crystal, space group, case, functional, remark, Seebeck coefficient α for a doping density of 1e+18/cm³ at room temperature [μV/K], Seebeck coefficient α for a doping density of 1e+19/cm³ at room temperature [μV/K], Seebeck coefficient α for a doping density of 1e+20/cm³ at room temperature [μV/K], Seebeck coefficient α for a doping density of 1e+21/cm³ at room temperature [μV/K]
half-Heusler MgCuSb, -, conduction-band electrons, r2SCAN+SOC, "The undoped crystal's own electrons and holes change the coefficient by 10 μV/K or more up to 10²¹ per cm³ at 300 K, up to 10²¹ at 600 K and up to 10²¹ at 900 K, and the second set's often at heavier doping and lower temperature too. Those values hang on the overlap, and on giving electrons and holes the same relaxation time. r2SCAN can close a real gap. HSE06 gives these bands no gap", 0, 0, -1, -11
Ga2Se5, I4/m, electrons, HSE06+SOC, -, -480, -290, -148, -53
dysprosium oxide (Dy2O3), Ia-3, valence-band holes, HSE06, -, 763, 565, 366, 165
AgCN4H4, P-1, conduction-band electrons, r2SCAN+SOC, -, -586, -389, -204, -88